When an In atom (bonded to 5 O and 1 H; to 6 O without the defect; 1.89 Å from the defect) at interstitial H (charge -1; as H on metal; nearest metals Zn at 1.7 Å, In at 1.9 Å, Zn at 2.9 Å, In at 2.9 Å and In at 3.4 Å) in underdense amorphous InGaZnO4 of density 5.53 g/cm³ is calculated with DFT-r2SCAN (remark: such values missed their lab check, which had only other elements; a learned potential made the glass; usually not the lowest form at this charge), the ¹¹⁵In NMR quadrupolar coupling parameter C_Q is -137 MHz and the asymmetry η_Q of the quadrupole coupling tensor is 0.82.